First-principles data

K3PmHo2Se6 (potassium promethium holmium selenide) in C2/m, #12 by hybrid DFT (HSE06) (remark: 4f levels left out) => calculated minimum direct band gap 3.20 eV
Heusler LiPd2Ge by DFT (r2SCAN) => optical reflectivity R at 450 nm 33 %, optical reflectivity R at 550 nm 49 %, optical reflectivity R at 633 nm 66 %, optical reflectivity R at 650 nm 70 %
ordered Mg0.5Hg0.5Se in P-4m2, #115 by r2SCAN+rVV10 => mean Mg Bader volume 6.9 Å3, mean Hg Bader volume 26.9 Å3, mean Se Bader volume 38.0 Å3
B1 Cu2 S3 in Cmc21, #36 by DFT (r2SCAN) => B–S nearest-neighbor distance 1.91 Å, Cu–S nearest-neighbor distance 2.23 Å